DFT results

[DFT (PBEsol)] Hf3Cr2N5 [I4/mmm]: minimum optical phonon frequency ω_min at the Γ point (imaginary modes negative) = 71.96 cm^-1